DFT results

## O₂Si≡Si• centre near the SiO2/Si(001) interface, model 2, 0.9 Å from interface 1 on the amorphous SiO2 side
HSE results
remark: one site in one model; shallow levels aren't counted; the defect moves or rebonds away from this site
stable defect charge state q from VBM to CBM of Si: 1 e